Computed values

At the DFT (PBEsol) level, NaAgCaSnS4 (I-4, #82) shows a hole mass (harmonic mean over directions) of 1.115 m_e, a shear modulus (Hill average) of 8.14 GPa, a Young's modulus (Hill average) of 22.91 GPa, an elastic constant C11 of 54.91 GPa and an elastic constant C12 of 42.69 GPa.